DFT results

La2PdAu3Zn4 (P-4m2, #115) | r2SCAN | D(E_F) with spin-orbit interaction 0.63 per eV per atom
Sr6Sn2NSe (Fm-3m) | r2SCAN+rVV10 | theoretical band gap 0.00 eV
Y6InSe5 (C2/m) | r2SCAN+rVV10 | C11 133 GPa | C12 39.2 GPa | C13 57.4 GPa | C22 133 GPa | C23 56.8 GPa | C33 115 GPa
Hf2PdAu3 (P4mm, #99) | r2SCAN | D(E_F) with spin-orbit interaction 0.22 per eV per atom
Li2ErSbS4 (P2/m, #10) | r2SCAN | average volume per atom 20.2 Å³ per atom
BaZr3O4F6 (Fm-3m) | HSE06 | theoretical direct band gap 6.24 eV | theoretical E_g (with SOC) 6.17 eV
KMn2VCl8 (C2/m, #12) | r2SCAN+U+rVV10 shifted to the HSE06 gap | RI (long-wavelength limit) 1.81 | clamped-ion dielectric permittivity ε(∞) 3.28 | index of refraction at 589 nm 1.86 | long-wavelength birefringence 0.037 | birefringence at a wavelength of 589 nm 0.055 | direct absorption onset at α = 1 μm⁻¹ 2.78 eV
TiNbO4 (C2/m, #12) | r2SCAN+U | modulus of elasticity in shear 52.7 GPa | modulus of elasticity 143 GPa | ν 0.36 | density 4.31 g/cm³ | incompressibility K 164 GPa | elastic anisotropy index Aᵁ 1.3
K2NaNpO4 (P2/m, #10) | r2SCAN | theoretical band gap 1.23 eV
Y4BSeS2 (I-4m2, #119) | r2SCAN | NN Y–B separation 2.58 Å | NN Y–S separation 2.75 Å | NN Y–Se separation 2.79 Å
SrLaCuTe2Se (Cmcm, #63) | r2SCAN+rVV10 | bulk modulus B_0 46 GPa
La2Pd4CuSb3 (P-4m2) | r2SCAN | plasma energy ħω_p 3.48 eV | √⟨v_F²⟩ 5.45 ×10⁵ m/s | bulk resistivity × electron mean free path 23.1 ×10⁻¹⁶ Ω m² | ω_p,min 2.05 eV | largest principal plasma frequency 4.00 eV | best-axis ρλ 17.6 ×10⁻¹⁶ Ω m²
Au2ZnAl (P4mm, #99) | r2SCAN (remark: metallic, and in good metals electrons carry most of the heat) | K/G 2.91 | longitudinal wave velocity 3.69 km s⁻¹ | transverse elastic wave velocity v_t 1.79 km s⁻¹ | Debye sound velocity v_D 2.01 km s⁻¹ | Debye temperature T_D 236 K | minimum lattice thermal conductivity 0.63 W/(m K)
LiSr2BiO (P4/mmm, #123) | r2SCAN shifted to the HSE06 gap | theoretical onset–gap separation (E_onset − E_gap) 0.21 eV | direct absorption onset at α = 10 μm⁻¹ 2.00 eV | α_dir(589 nm) 12 per μm | theoretical maximum power conversion efficiency of a 0.5 μm thick solar cell from direct absorption 11.8 %
PdGe2Te4 (R-3m) | HSE06 | theoretical E_g (with SOC) 0.00 eV
TmVO3 (Pnma) | r2SCAN+U | occupation n_5d per Tm atom 1.2 | centre of gravity of the occupied Tm 5d states with respect to the top of the valence band -4.81 eV | occupation n_3d per V atom 3.1 | centre of gravity of the occupied V 3d states with respect to the top of the valence band -2.51 eV | occupation n_2p per O atom 5.0 | centre of gravity of the occupied O 2p states with respect to the top of the valence band -4.23 eV
Sc2GeP (Cmcm, #63) | r2SCAN | interband imaginary permittivity ε″ at 3 eV 13 | interband imaginary permittivity ε″ at 5 eV 9.3
V5Mn4Ir (P4/mmm) | r2SCAN | D(E_F) with spin-orbit interaction 0.59 per eV per atom | cohesive energy with SOC 4.52 eV atom⁻¹
Sr3Al2(SeO3)6 (R-3c, #167) | r2SCAN | splitting of the top two valence bands 0.00 eV
Li3MnTaO6 (C2, #5) | r2SCAN+U | electron effective mass along the b axis 2.4 mₑ | electron effective mass at 10° from [101] 2.5 mₑ | electron effective mass at 10° from [10−1] 6.0 mₑ
Ba2Ru3O9(OH) (P212121), 99Ru Mössbauer spectrum | r2SCAN | site-averaged isomer shift δ_IS (rel. to Ru metal) 0.04 mm/s
NaTlPbCl6 (P-31c) | r2SCAN+rVV10 | occupation n_3p per Cl atom 5.5 | centre of gravity of the occupied Cl 3p states with respect to the top of the valence band -1.59 eV
K3EuGe3O8(OH)2 (Pnma) | r2SCAN | principal EFG component V_zz at the H site 2.69 ×10²¹ V/m² | asymmetry parameter of the electric field gradient at H 0.10 | unsigned quadrupole coupling constant (QCC) of H 0.186 MHz | highest nuclear quadrupole resonance frequency of hydrogen 0.144 MHz
BaAgZn (P63/mmc) | r2SCAN | modulus of elasticity in shear 8.5 GPa | modulus of elasticity 23.6 GPa | ν 0.39 | density 5.95 g/cm³ | incompressibility K 32.7 GPa | elastic anisotropy index Aᵁ 0.58
ZnSnO2 (C2/m, #12) | r2SCAN shifted to the HSE06 gap | theoretical onset–gap separation (E_onset − E_gap) 0.44 eV | direct absorption onset at α = 10 μm⁻¹ 3.08 eV | α_dir(589 nm) 0.00 per μm | theoretical maximum power conversion efficiency of a 0.5 μm thick solar cell from direct absorption 5.4 %
Cs2Li2CeSe4 (C2/m) | r2SCAN+rVV10 | hull distance 0.0 meV/atom | cohesion energy 3.88 eV atom⁻¹ | density 4.65 g/cm³
paraelectric hexagonal yttrium manganate | r2SCAN+U | C11 249 GPa | C12 121 GPa | C13 133 GPa | C33 270 GPa | C44 106 GPa
Cu3Ni3Se8 (R-3m, #166) | r2SCAN | average volume per atom 18.5 Å³ per atom
La2SeS2 (Cmc21) | r2SCAN+rVV10 | K/G 2.15 | longitudinal wave velocity 4.66 km s⁻¹ | transverse elastic wave velocity v_t 2.49 km s⁻¹ | Debye sound velocity v_D 2.79 km s⁻¹ | Debye temperature T_D 280 K | minimum lattice thermal conductivity 0.61 W/(m K)
Sr2Ni3PtSb4 (P-4m2, #115) | r2SCAN | reflectivity for light of wavelength 450 nm 35 % | reflectivity for light of wavelength 550 nm 40 % | reflectivity for light of wavelength 633 nm 48 % | reflectivity for light of wavelength 650 nm 50 %
Bi2In4S9 (P21/m) | r2SCAN shifted to the HSE06 gap + SOC | RI (long-wavelength limit) 2.89 | clamped-ion dielectric permittivity ε(∞) 8.37 | index of refraction at 589 nm 3.32 | long-wavelength birefringence 0.119 | birefringence at a wavelength of 589 nm 0.175 | direct absorption onset at α = 1 μm⁻¹ 2.28 eV
Ti2S (Pnma, #62) | r2SCAN | 400–700 nm absorption cross section per volume of a sphere in water in the small-particle limit 14 μm²/μm³ | 700–1350 nm absorption cross section per volume of a sphere in water in the small-particle limit 4.2 μm²/μm³